Calculated properties

gas-phase dissociative electron attachment e⁻ + W(vinyl)F5 → W(vinyl)F4⁻ (rearranged) + F by PBE0-D3(BJ)//ωB97X-D3(BJ) (remark: not checked against measurements; a ground state's spin is unsure) => thermochemical onset at 0 K 1.81 eV
polar orthorhombic (Pca21) HfO$_2$ with Sr on 3.12% of the cation sites and compensating vacancies on 1.56% of the O sites, biaxially strained (+1%) (111) film, single Hf$_{31}$SrO$_{63}$ SQS, coherent polarization reversal through the tetragonal structure by DFT (PBEsol) (remark: the same calculation in r2SCAN+rVV10 missed its lab check; the tetragonal structure is distorted; real films switch at far lower fields) => forward-switching intrinsic E$_c$, from the steepest gradient of the energy–polarization path 15.8 MV/cm, intrinsic switching field from the maximum slope of the energy path, backward 8.5 MV/cm
Ni$_2$Si in No. 62, bound C–vacancy pair, with the vacancy on the Si site,, C in 6-fold Ni coordination by DFT (r2SCAN) (remark: not checked against measurements) => E$_b$ of interstitial C to the vacancy (no ZPE, E$_b$ > 0 for attraction) 1.41 eV, ZPE-corrected binding energy of interstitial carbon to the vacancy (positive for attraction) 1.45 eV
gas-phase reaction Rh(allyl)(CO)2 + H2 → RhH(CO)2 + propene by PBE0-D3(BJ) (remark: not checked against measurements) => ΔrH(298 K) 103.3 kJ/mol, ΔS of reaction at T = 298 K and p = 1 bar 75 J/(mol K)
h-BN monolayer, free-standing, with a 21.8° tilt grain boundary of 5- and 7-membered rings with like-atom B-B bonds, and one Li atom, at the saddle point for penetration through the sheet by r²SCAN+rVV10 => sheet deformation energy 1.00 eV
one V atom on free-standing graphene with a divacancy whose 4 rim atoms each carry one H by RPBE on r²SCAN+rVV10 geometries (remark: the same calculation in r2SCAN+rVV10 missed its lab check) => binding energy at the most stable site, relative to the free atom (positive = bound) 1.80 eV, energy at the penetration transition state, referenced to the free atom -0.89 eV, energy at the most stable site relative to an adatom on the pristine sheet -1.15 eV, energy of the penetration transition state referenced to the adatom on the pristine sheet -0.23 eV
beta-Ga$_2$O$_3$, $\mathrm{Fe_{Ga}}$, Ga site surrounded by 6 O atoms averaging 2.00 Å away, m$_{tot}$(q = 0) = 5 μB, m$_{tot}$(q = -1) = 4 μB by DFT (r2SCAN) (remark: one charge would lose its carrier to a band; the host also self-traps holes; this level is far from its measurements; such energies were too low in their lab check) => vertical PL energy, valence band hole captured by the defect at q = -1 2.40 eV
Zn(Me-amd)(C2H5) adsorbed on Ni(111), Me-amd: N,N'-dimethylacetamidinate by r²SCAN+rVV10//rev-vdW-DF2 (remark: the same calculation in rev-vdW-DF2 missed its lab check; some starts fell apart, so it may be short-lived) => adsorption energy (negative values indicate binding) -2.89 eV, energy of formation from Zn(s), CH$_4$(g), NH$_3$(g) and H$_2$(g) 4.62 eV
oxygen vacancy in low-density amorphous InGaZnO$_4$ (5.53 g/cm³), 168-atom cell, configuration 3 by DD-PBE0 (remark: a learned potential made the glass; not checked against measurements) => defect level +2/0 below E$_C$ (positive = below the CBM), with each charge state at its minimum-energy site 0.38 eV
splitting of chemisorbed CHCHC into adsorbed CCHC and a hydrogen adatom on Al-terminated Al$_3$Ti(110) by RPBE//rev-vdW-DF2 => activation energy from the adsorbed reactant 1.18 eV
Mo(110) with 3.6 Cl per nm² on its terrace, etch step *MoCl + *Cl → MoCl2(g) (the Mo is an adatom, and takes Cl from the terrace), 1.12 nm² cell by rev-vdW-DF2//r²SCAN+rVV10 (remark: not checked against measurements; the open-shell product is less sure) => ΔE to the separated products 5.92 eV, energy change on desorption of the gaseous product 5.79 eV, energy cost of releasing the gaseous product from its lowest adsorbed form found 6.15 eV
CoAl in No. 221, free-standing [100] NW (diameter 0.55 nm), modeled as a periodic Al$_3$Co$_3$ cell of 6 atoms by DFT (PBEsol) (remark: its moments gain little, and may vanish with more k-points) => largest local magnetic moment on any atom 0.59 μ_B, min. on-site moment μ$_{min}$ (negative if antiparallel to μ$_{max}$) -0.01 μ_B, summed site magnetic moments Σm_i per 6-atom cell 0.96 μ_B
Cu in Fm-3m, Cd on Cu's site by DFT (r2SCAN) (remark: the same calculation in PBEsol missed its lab check) => relaxation volume 8.5 Å³, rate of change of formation energy with (111) in-plane biaxial tensile strain -111 meV/%, formation energy change per unit tensile strain under [100] uniaxial stress -15 meV/%
amorphous HfO$_2$ with 6.7×10¹⁴ OH/cm², reaction MoOF4 → MoOF3* + F*, at a gas pressure of 10 Pa, in a 1.19 nm² simulation cell by transition-state theory on ωB97M-V//r²SCAN+rVV10 (remark: r2SCAN+rVV10 missed its lab check on sticking probabilities; a higher saddle may lie on the way; one patch of a glass that a learned potential made; other bonds change too) => log10 of the back-reaction rate constant in s⁻¹ at 250 °C 5.5
amorphous InZnO_x (In/Zn = 1/1), O atom (of a hydroxyl; neighbours Zn at 2.01 Å (which has 4 O), In at 2.15 Å (5 O), In at 2.23 Å (7 O); H at 0.997 Å; 1.0 Å from the defect) at interstitial H (charge -1; as a hydroxyl; nearest metals Zn at 2.4 Å, Zn at 2.5 Å, In at 2.5 Å, In at 2.6 Å and In at 2.7 Å) by LAK ΔSCF on r²SCAN geometries (remark: a learned potential made the glass; it may ionize in a larger cell; metals trap two of the electrons, and in HSE06 such forms are almost never as stable as charge +1; includes a lasting rearrangement of the glass; without the cell's charged background, about 0.2 eV higher per unit of positive charge) => O 1s binding energy relative to the average for oxygen in the defect-free film 1.34 eV
the gas-phase reaction SnCl3(acac) → SnCl2(acac) + Cl, acac: acetylacetonato by a collision-limit estimate on CCSD(T)//PBE0-D3(BJ) (remark: not checked against measurements) => log10 of an upper bound on the high-pressure rate constant in s⁻¹ at 200 °C -20.3, log10 of an upper bound on the high-pressure rate constant in s⁻¹ at 300 °C -13.8, log10 of an upper bound on the high-pressure rate constant in s⁻¹ at 400 °C -9.2
methylated a-SiO$_2$ representing SiOCH, with surface densities of 2.8 nm⁻² for Si-CH$_3$ and 1.4 nm⁻² for OH, reaction O-H* + Ta(NMe2)5 → O-Ta(NMe2)4* + HNMe2 (Ta(NMe2)5 = pentakis(dimethylamido)tantalum), at a gas pressure of 10 Pa, in a 1.45 nm² simulation cell by transition-state theory on rev-vdW-DF2//r²SCAN+rVV10 (remark: this method missed its lab check on sticking probabilities; one patch of a glass that a learned potential made; the slab may have a lower form) => log10 of the back-reaction rate constant in s⁻¹ at 250 °C 9.6, base-10 logarithm of the reactive sticking coefficient, 250 °C 0.0
zircon-type HfSiO$_4$, $\mathrm{H_{i}}$–$\mathrm{H_{i}}$ complex, charge 0, atom: O with 1 Si at 1.62 Å and 2 Hf at 2.21 to 2.28 Å, 1.9 Å from the defect by PBEsol ΔSCF on r²SCAN geometries (remark: such values missed their lab check) => E$_B$(O 1s) − E$_B$(O 1s, perfect crystal) -0.37 eV
W in No. 229, (320) surface plane, stepped surface with (110) terraces, unreconstructed by DFT (PBEsol) (remark: not checked against measurements) => γ$_{surf}$ 3.92 J/m2 [experiment: W (Im-3m): mean surface energy 2.8 J/m² (solid-vapor surface)]
bilayer HfS$_2$ in antiparallel alignment as it slides from the AbC AcB to the AbC BaC configuration, in-plane lattice strained -4% along both axes, site letters run upward, cations lowercase and anions uppercase by r²SCAN+rVV10 (remark: this method missed its lab check) => shear domain-wall width w from the Frenkel-Kontorova (FK) model 5.10 nm
Ge-doped m-ZrO$_2$ (space group P21/c), 6.25 cat.% Ge, with uncompensated O vacancies at 1.56% of O sites, fully relaxed Zr$_{30}$Ge$_2$O$_{63}$ supercell, one special quasi-random structure by DFT (r2SCAN) (remark: not checked against measurements) => relative energy (polar Pca2_1 phase = 0) -44.3 meV per formula unit
zinc-blende-type Al$_{0.75}$Sc$_{0.25}$N alloyed with Gd at a cation fraction of 12.5%, fully relaxed Al$_{30}$Sc$_{12}$Gd$_6$N$_{48}$ supercell, one special quasi-random structure by DFT (r2SCAN) (remark: not checked against measurements) => energy relative to the wurtzite phase 112.5 meV per formula unit
CoSi$_2$ in No. 225, isolated 3.1 nm thick (100) slab, atomic layers: 23, termination: Si on both faces by RPBE on rescaled r²SCAN geometries (remark: this method missed its lab check on elements' work functions) => WF 4.69 eV
HF-induced splitting of Ga(OH)$_2$(H$_2$O)-PH$_2$ (GaP model cluster) at its Ga–P bond under aqueous conditions, 1 further explicit water, etchant at 1 mol/L, a path on which the metal first binds the new group by LC-ωPBE-D3(BJ)/SMD//B3LYP-D4 (remark: this method missed its lab check; the metal has fewer neighbors than in many solids, so may react far more easily than its film; the metal may hold too few waters; ωB97M-V's barriers on metals are below measured ones) => largest free energy barrier at 25 °C measured from the reactants or any preceding minimum 55.0 kJ/mol, log10 of the reaction rate per bond in 1/s from the Eyring equation at 25 °C with 1 M etchant 3.2
He + Tc system (two neutral atoms in free space), spin treatment: unrestricted, state: lowest found by scalar-relativistic r²SCAN => net number of unpaired spins at a separation of 2.2 Å 5, net number of unpaired spins at a separation of 2.4 Å 5, net number of unpaired spins at a separation of 2.6 Å 5
transition state in the aqueous oxidation of the Ge-Ge bond of Ge(GeH3)(SiH3)(OH)-GeH3 (a cluster model of SiGe) by HO2⁻, 3 further explicit waters, etchant at 1 mol/L, one-step oxidation; at this point: 2 Ge-O bonds form, Ge-Ge breaks, O-O breaks and H transfer by ωB97M-V/SMD//B3LYP-D4 => bond order (Wiberg) of the Ge–Ge linkage to the departing fragment 0.61, IAO partial charge of the central Ge 0.61 e, IAO partial charge of the leaving germanium atom 0.15 e, WBI of the forming Ge–O bond 0.57
vapor-phase oxidative addition (OA) step Ru(CH$_2$CHCHCH$_2$)(CO)$_2$ + NH$_3$ → RuH(CH$_2$CHCHCH$_2$)(NH$_2$)(CO)$_2$ by PW6B95-D3(BJ)//ωB97X-D3(BJ) (remark: the same calculation in ωB97M-V missed its lab check on transition metals' reaction enthalpies; a species has a lower, rearranged form) => reaction enthalpy ΔH$_r$ (298 K) 41.9 kJ/mol
Σ41 (540)[001] symmetric tilt grain boundary in fcc Ir by RPBE (remark: the same calculation in r2SCAN missed its lab check) => excess energy of the grain boundary per unit area 1.458 J/m2
zinc-blende GeSi, $\mathrm{Re_{Si}}$ by DFT (r2SCAN) => d$_{NN}$(Re–Ge) at q = +1 2.46 Å, rhenium displacement from the lattice site in the +1 charge state 0.11 Å, d$_{NN}$(Re–Ge) at q = 0 2.42 Å, rhenium displacement from the lattice site in the 0 charge state 0.09 Å
reaction BOF$_2$(g) → BOF(g) + F(g) by r²SCAN-D4//ωB97X-D3(BJ) (remark: not checked against measurements) => bond dissociation energy at 0 K 3.34 eV
HfN in No. 225, vacancy-mediated migration of Al, substituting for Hf, as a complex with a vacant Hf site by DFT (r2SCAN) (remark: not checked against measurements; activation energies built on it missed their lab check) => barrier to long-range 3D migration 4.32 eV, E$_{saddle}$,max (solute hops) − E$_{min}$ (solute–vacancy pair) 1.98 eV
atomic hydrogen adsorbed on ruthenium (0001) with hydrogen preadsorbed at 5.0 atoms/nm², 1.59 nm² of surface per periodic cell by RPBE//rev-vdW-DF2 (remark: the same calculation in rev-vdW-DF2 missed its lab check on clean surfaces) => formation energy E$_f$ with respect to gaseous H$_2$ -0.44 eV